Simulation summary

Q: What does rev-vdW-DF2 on r²SCAN+rVV10 geometries give for the reaction Si-OH + H2 → Si-H + H2O of one molecule with one Si-OH bond in amorphous SiO2 with one OH group per six Si atoms (Si36O75H6 model) (one representative site: d(Si–O) = 1.62 Å, ∠Si–O–H = 116°, attacked Si neighbors 4 O, leaving O neighbors 1 H + 1 Si) (remark: barely checked against measurements; the glass is a bond-switching model; probably about 0.2 eV too low, to judge by coupled cluster on molecules)?
A: The transition-state energy (relative to the free gas and the empty glass) is 2.11 eV and the activation barrier (from the molecule's lowest state beside the bond) is 2.00 eV.

Task: estimate the r²SCAN+rVV10 result for AlN(10-10), with one F on each top Al and one H on each top N, after adsorbing 4.3 HF per nm² (0.93 nm² surface cell) (remark: a rebuilt layer, which a real surface needn't reach; from a provisional projection).
Answer: mean H-N ICOHP (added H bonded to 1 N) -8.81 eV and mean H-N bond order ICOBI (added H bonded to 1 N) 0.84

Task: estimate the r²SCAN ΔSCF on r²SCAN+rVV10 geometries result for a C atom (bonded to O and Co) of intact adsorbed CoCp(CO)2 on pristine surface of amorphous InGaZnO4 (0.86 nm⁻² coverage) (remark: not checked against measurements; one small patch, and a learned potential made the glass; a bond of the surface opens; less sure, as electrons probably drifted into a level that the hole pulls down).
Answer: core-level C 1s binding-energy shift (relative to C bonded to O and Co in gaseous CoCp(CO)2) 0.13 eV and final-state (screening) part of the C 1s shift (relative to C bonded to O and Co in gaseous CoCp(CO)2) -1.06 eV

Q: What does r²SCAN+rVV10 give for pseudomorphic Cu on Mo(110) (1 monolayer)?
A: The work function is 4.40 eV, the shortest distance from the first layer to substrate Mo is 2.55 Å, the Bader charge per atom of the first layer is -0.18 e, the magnitude of the top layer's Hirshfeld spin moment per atom is 0.00 μB and the top layer's d-band centre relative to the Fermi level is -2.51 eV.